DFT results

* TaW2 [Cmmm]: r2SCAN computed band gap 0.0 eV
* magnesium cadmium zinc oxide Mg₂CdZnO₄ [#47]: PBEsol computed smallest direct gap 0.951 eV
* Pb₂SeTe [#25], +2.4% [010] uniaxial strain: PBEsol volume 32 Å³ per atom
* B₃N₂P [#119]: PET-OMat-S (machine-learned potential) (remark: without LO-TO splitting) highest zone-center phonon 969 cm⁻¹
* intermetallic Ni₂CuGa [#123], applied [110]–[001] shear of +2.25%: r²SCAN+SOC (remark: doubtful) mean Fermi velocity 3.949 10⁵ m/s
* cesium potassium chloride Cs₂KCl₃ [#164], keeping the Cs₂KBr₃ lattice: HSE06 computed band gap 5.8 eV
* niobium ruthenium silicide NbRuSi [#187], (10-10)-plane biaxial strain: +3%: PET-OMat-S (machine-learned potential) (remark: without LO-TO splitting) highest zone-center phonon 365 cm⁻¹
* Al5P2As2Sb [I-4m2]: LDA electron effective mass 0.36 electron masses
* MgCdZn₄Se₄STe [#1]: WC hole mass (harmonic mean over directions) 0.287 m_e
* Al₃N₂P [#44]: PBEsol formation energy -1.0 eV per atom
* CoIn [Pm-3m]: r2SCAN formation energy 0.2 eV per atom
* BaAg₂SeTe [#156]: TASK electron effective mass 0.22 electron masses